Relaxed structures from a DFT study of GeTe (R3m); polar rhombohedral structure, in shear on (01-1-1) along [10-11]

They can include metastable forms, forms that only their symmetry keeps from distorting, and reference structures, such as a clean host or a free molecule. Many lattices were held, and may come from another functional.

The crystal (1 Ge and 1 Te atoms), relaxed in r2SCAN with its shear strain held at 1.4% and its other strains free:
2
Lattice="4.3981 0 0 2.3799 -3.6858 0 2.3513 -1.2944 -3.4368" pbc="T T T"
Te 7.009 -3.823 -2.628
Ge 2.12 -1.158 -0.809

The crystal (1 Ge and 1 Te atoms), relaxed in r2SCAN with its shear strain held at 3.5% and its other strains free:
2
Lattice="4.3968 0 0 2.3375 -3.686 0 2.2635 -1.2801 -3.4266" pbc="T T T"
Te 6.911 -3.808 -2.6
Ge 2.087 -1.158 -0.827

The crystal (1 Ge and 1 Te atoms), relaxed in r2SCAN with its shear strain held at 7% and its other strains free:
2
Lattice="4.4007 0 0 2.0054 -3.6878 0 2.0266 -1.2976 -3.4395" pbc="T T T"
Te 6.488 -3.649 -2.526
Ge 1.945 -1.336 -0.913

The crystal (1 Ge and 1 Te atoms), relaxed in r2SCAN with its shear strain held at 2.45% and its other strains free:
2
Lattice="4.3975 0 0 2.3581 -3.6865 0 2.3072 -1.2875 -3.431" pbc="T T T"
Te 6.959 -3.816 -2.614
Ge 2.103 -1.158 -0.817

The crystal (1 Ge and 1 Te atoms), relaxed in r2SCAN with its shear strain held at 2.98% and its other strains free:
2
Lattice="4.4004 0 0 2.3501 -3.6859 0 2.2871 -1.2842 -3.4285" pbc="T T T"
Te 6.942 -3.811 -2.606
Ge 2.096 -1.159 -0.822

The crystal (1 Ge and 1 Te atoms), relaxed in r2SCAN with its shear strain held at 5.25% and its other strains free:
2
Lattice="4.4038 0 0 2.0445 -3.6849 0 2.1018 -1.2852 -3.4276" pbc="T T T"
Te 6.577 -3.644 -2.534
Ge 1.973 -1.326 -0.893

The crystal (1 Ge and 1 Te atoms), relaxed in r2SCAN with its shear strain held at 4.81% and its other strains free:
2
Lattice="4.4036 0 0 2.0612 -3.682 0 2.1229 -1.2851 -3.4267" pbc="T T T"
Te 6.605 -3.645 -2.537
Ge 1.982 -1.322 -0.89

The crystal (1 Ge and 1 Te atoms), relaxed in r2SCAN with its shear strain held at 4.37% and its other strains free:
2
Lattice="4.4282 0 0 2.297 -3.6634 0 2.2302 -1.281 -3.4207" pbc="T T T"
Te 6.892 -3.762 -2.582
Ge 2.063 -1.183 -0.839

The crystal (1 Ge and 1 Te atoms), relaxed in r2SCAN with its shear strain held at 3.94% and its other strains free:
2
Lattice="4.4051 0 0 2.3274 -3.6796 0 2.2476 -1.2797 -3.4261" pbc="T T T"
Te 6.901 -3.797 -2.596
Ge 2.079 -1.162 -0.83

The crystal (1 Ge and 1 Te atoms), relaxed in PBEsol with its shear strain held at 3.5% and its other strains free:
2
Lattice="4.2269 0 0 2.0303 -3.622 0 2.0093 -1.2372 -3.4186" pbc="T T T"
Te 6.293 -3.591 -2.512
Ge 1.974 -1.268 -0.907

The crystal (1 Ge and 1 Te atoms), relaxed in PBEsol with its shear strain held at 0.7% and its other strains free:
2
Lattice="4.2294 0 0 2.1657 -3.6252 0 2.1517 -1.2294 -3.4057" pbc="T T T"
Te 6.504 -3.693 -2.583
Ge 2.043 -1.162 -0.823

The crystal (1 Ge and 1 Te atoms), relaxed in PBEsol with its shear strain held at 2.45% and its other strains free:
2
Lattice="4.2324 0 0 2.0495 -3.6238 0 2.0535 -1.2317 -3.4065" pbc="T T T"
Te 6.347 -3.589 -2.52
Ge 1.988 -1.267 -0.886

The crystal (1 Ge and 1 Te atoms), relaxed in PBEsol with its shear strain held at 1.92% and its other strains free:
2
Lattice="4.2316 0 0 2.1432 -3.6252 0 2.1032 -1.223 -3.402" pbc="T T T"
Te 6.455 -3.685 -2.562
Ge 2.023 -1.163 -0.84

The crystal (1 Ge and 1 Te atoms), relaxed in PBEsol with its shear strain held at 2.19% and its other strains free:
2
Lattice="4.2326 0 0 2.0583 -3.6235 0 2.0654 -1.2304 -3.4061" pbc="T T T"
Te 6.364 -3.59 -2.522
Ge 1.993 -1.264 -0.884

The crystal (1 Ge and 1 Te atoms), relaxed in PBEsol with its shear strain held at 1.92% and its other strains free:
2
Lattice="4.2306 0 0 2.0617 -3.625 0 2.0751 -1.2317 -3.4065" pbc="T T T"
Te 6.37 -3.589 -2.525
Ge 1.997 -1.267 -0.882

The crystal (1 Ge and 1 Te atoms), relaxed in PBEsol with its shear strain held at 1.4% and its other strains free:
2
Lattice="4.2412 0 0 2.1433 -3.6176 0 2.1242 -1.2253 -3.4016" pbc="T T T"
Te 6.485 -3.662 -2.564
Ge 2.024 -1.181 -0.837

The crystal (1 Ge and 1 Te atoms), relaxed in RPBE with its shear strain held at 1.4% and its other strains free:
2
Lattice="4.5023 0 0 2.4686 -3.7577 0 2.4369 -1.327 -3.4998" pbc="T T T"
Te 7.232 -3.909 -2.679
Ge 2.176 -1.176 -0.821

The crystal (1 Ge and 1 Te atoms), relaxed in RPBE with its shear strain held at 3.5% and its other strains free:
2
Lattice="4.4921 0 0 2.4274 -3.7573 0 2.3448 -1.3085 -3.4887" pbc="T T T"
Te 7.12 -3.893 -2.65
Ge 2.144 -1.173 -0.838

The crystal (1 Ge and 1 Te atoms), relaxed in RPBE with its shear strain held at 7% and its other strains free:
2
Lattice="4.5016 0 0 2.0425 -3.7596 0 2.0882 -1.3226 -3.4933" pbc="T T T"
Te 6.649 -3.716 -2.573
Ge 1.983 -1.366 -0.92

The crystal (1 Ge and 1 Te atoms), relaxed in RPBE with its shear strain held at 2.45% and its other strains free:
2
Lattice="4.4989 0 0 2.4496 -3.758 0 2.392 -1.3178 -3.4924" pbc="T T T"
Te 7.179 -3.901 -2.663
Ge 2.161 -1.175 -0.829

The crystal (1 Ge and 1 Te atoms), relaxed in RPBE with its shear strain held at 2.98% and its other strains free:
2
Lattice="4.4968 0 0 2.4393 -3.7582 0 2.369 -1.3127 -3.4899" pbc="T T T"
Te 7.152 -3.897 -2.656
Ge 2.153 -1.174 -0.834

The crystal (1 Ge and 1 Te atoms), relaxed in RPBE with its shear strain held at 5.25% and its other strains free:
2
Lattice="4.5456 0 0 2.367 -3.7226 0 2.281 -1.2941 -3.478" pbc="T T T"
Te 7.088 -3.814 -2.616
Ge 2.106 -1.203 -0.862

The crystal (1 Ge and 1 Te atoms), relaxed in RPBE with its shear strain held at 4.37% and its other strains free:
2
Lattice="4.5193 0 0 2.4075 -3.7437 0 2.3169 -1.3004 -3.4818" pbc="T T T"
Te 7.115 -3.86 -2.633
Ge 2.129 -1.184 -0.849

The crystal (1 Ge and 1 Te atoms), relaxed in RPBE with its shear strain held at 4.81% and its other strains free:
2
Lattice="4.5249 0 0 2.3984 -3.7391 0 2.3002 -1.2974 -3.4804" pbc="T T T"
Te 7.102 -3.85 -2.626
Ge 2.121 -1.186 -0.854
